Simulation summary

## KMnVBr6 [C2/c]
r²SCAN+U+rVV10 results
electron mass (along a): 4.1 m_e
electron mass (along b): 7.4 m_e